| Compound | System | Theory | Remark | Result |
|---|---|---|---|---|
| aqueous cleavage of the Si-O bond of Si(OSiH3)2(CH3)-OSiH3 (a cluster model of a low-k organosilicate) by acetic acid | direct reaction in 1 M etchant without forming an adduct, 3 extra explicit solvent waters | PBE0-D3(BJ)/SMD//B3LYP-D4 | this method missed its lab check; the change with temperature is unreliable | log10 of the Eyring rate per bond in s⁻¹ (80 °C, 1 mol/L of etchant) -2.9 |
| cleavage of the Si–O bond in Si(CH3)2(OH)-OSiH3, a molecular model of low-k organosilicate glass, by the F⁻ ion in water | associative pathway, 3 additional explicit waters, etchant concentration 1 mol/L | ωB97M-V/C-PCM//B3LYP-D4 | this method missed its lab check; the change with temperature is unreliable | log10 of the Eyring rate per bond in s⁻¹ (80 °C, 1 mol/L of etchant) 0.2 |
| cleavage of the Ge–O bond by aqueous F⁻ in the GeH2(SiH3)-OH cluster model of SiGe | associative pathway, 3 additional explicit waters, etchant concentration 1 mol/L | ωB97M-V/C-PCM//B3LYP-D4 | this method missed its lab check; the change with temperature is unreliable; rough, as its top isn't a saddle | log10 of the Eyring rate per bond in s⁻¹ (80 °C, 1 mol/L of etchant) -1.3 |
| the aqueous cleavage of the Hf-O bond of Hf(OH)3-OTi(OH)3 (a cluster model of doped or mixed HfO2) by acid hydrolysis with H3O⁺ | 3 further explicit waters, etchant at 1 mol/L, hydrolysis | PBE0-D3(BJ)/SMD//B3LYP-D4 | this method missed its lab check; the change with temperature is unreliable; the metal has fewer neighbors than in many solids, so may react far more easily than its film; the metal may hold too few waters; ωB97M-V's barriers on metals are below measured ones; forms with a further bridge, which can be much lower, were left out | log10 of the Eyring rate per bond in s⁻¹ (80 °C, 1 mol/L of etchant) 2.5; log10 of the Eyring rate per bond in s⁻¹ (160 °C, 1 mol/L of etchant) 4.2 |
| aqueous cleavage of the Si-N bond of Si(OPO(OH)2)(OH)2-NHSiH3 (a cluster model of nitride in phosphoric acid) by F⁻ | associative pathway, 3 additional explicit waters, etchant concentration 1 mol/L | PBE0-D3(BJ)/SMD//B3LYP-D4 | this method missed its lab check; the change with temperature is unreliable; ωB97M-V's Si-N barriers are far below those from measured etch rates | log10 of the Eyring rate per bond in s⁻¹ (80 °C, 1 mol/L of etchant) 7.4 |
| Si(OSiH3)2(OH)-OSiH3 + NH4⁺/F⁻ (aqueous Si–O cleavage, SiO2 cluster model) | 3 more waters included explicitly, 1 mol dm⁻³ etchant with its components already associated, proceeds associatively | r2SCAN-D4/SMD//B3LYP-D4 | this method missed its lab check; the change with temperature is unreliable | log10 of the Eyring rate per bond in s⁻¹ (80 °C, 1 mol/L of preassociated etchant) 1.7 |
| Ge–Ge bond cleavage in Ge(GeH3)(OH)2-GeH3 (Ge cluster model) by H2O, assisted by NH3, in aqueous solution | associative pathway, 3 additional explicit waters, etchant concentration 1 mol/L | ωB97M-V/C-PCM//B3LYP-D4 | this method missed its lab check; the change with temperature is unreliable; ωB97M-V's barriers for Ge and SiGe are far above those from measured etch rates | log10 of the Eyring rate per bond in s⁻¹ (80 °C, 1 mol/L of etchant) -3.4 |
| the aqueous cleavage of the Si-O bond of Si(OSi(OH)3)2F-OSi(OH)3 (a cluster model of SiO2) by HF with H3O⁺ | 3 further explicit waters, etchant at 1 mol/L, its parts already together, associative path | PBE0-D3(BJ)/SMD//B3LYP-D4 | this method missed its lab check; the change with temperature is unreliable | log10 of the Eyring rate per bond in s⁻¹ (80 °C, 1 mol/L of preassociated etchant) 0.9 |